Simulation summary

Formula  Symmetry  Theory  Workfunction [eV]
orthorhombic Nb<sub>12</sub>InSn<sub>3</sub> (1 1 2) surface  Pmmm, No. 47  DFT (r2SCAN)  3.93